crystal, case, functional, remark, ΔE to the non-interacting products (reaction energy) [eV], "reaction energy ΔE before by-product desorption, products adsorbed [eV]", ΔE_des of the gaseous product [eV]
Ru(0001) clean surface, "reaction Cl* + SiMe3* → SiMe3Cl (ligand's removal by a reducing agent's fragment; following SiMe3Cl → SiMe3* + Cl*; the grafted Si is bonded to three Ru of the surface), 1.01 nm² surface cell", rev-vdW-DF2//r2SCAN+rVV10, not checked against measurements, 1.90, 1.22, 0.68